Computed values

crystal  system  method  remark  result
Pca2_1 HfO2 (010) slab in vacuum (6 cation layers)  polar axis along c, 1 NH3 adsorbed on each surface per 26 Å² cell  one-shot HSE06 on r2SCAN+rVV10 orbitals and geometries  not checked against measurements  surface energy σ (mean of both faces, relative to the crystal and free NH3 at 0 K) 1.14 J/m^2; energy with respect to the bulk monoclinic (P21/c) phase and isolated NH3 at 0 K 382.9 meV per cation; polymorph energy of the bulk from which the slab was cut, measured from the monoclinic (P21/c) bulk 71.9 meV per cation; average adsorption energy E_ads per NH3 molecule, referenced to the clean slab (negative if favourable) -1.311 eV
antipolar o-ZrO2 (211) film (Pbca, freestanding, 5 cation layers thick)  Miller indices referred to a 10.1 × 5.3 × 5.1 Å cell, under -1.5% biaxial strain, clean surfaces  PBEsol on r2SCAN+rVV10 geometries  not checked against measurements  surface energy σ (mean of both faces, relative to the equally strained crystal) 1.12 J/m^2; excess energy over the strain-free bulk monoclinic polymorph (P21/c) 362.2 meV per cation; parent-crystal energy at the film's strain, referenced to the bulk monoclinic P21/c phase at zero strain 53.8 meV per cation; absolute value of the vacuum-level discontinuity across the film 0.00 eV
isolated slab with 3 metal-atom layers built from bulk P21/c Hf0.5Zr0.5O2 in the (-111) orientation  Hf/Zr alternating plane by plane, after adsorption of 4 H2O per side per 44 Å² cell  one-shot HSE06 on r2SCAN+rVV10 orbitals and geometries  the same calculation in r2SCAN+rVV10 missed its lab check  surface energy σ (mean of both faces, relative to the crystal and free H2O at 0 K) -0.30 J/m^2; average adsorption energy E_ads per H2O molecule, referenced to the clean slab (negative if favourable) -0.950 eV
unsupported (101) slab of rutile TiO2 (space group P42/mnm) containing 6 cation layers  2×1 supercell, 5 H2O adsorbed on each surface per 50 Å² cell  PBEsol on r2SCAN+rVV10 geometries  the same calculation in r2SCAN+rVV10 missed its lab check  surface energy σ (mean of both faces, relative to the crystal and free H2O at 0 K) -0.64 J/m^2; average adsorption energy E_ads per H2O molecule, referenced to the clean slab (negative if favourable) -1.101 eV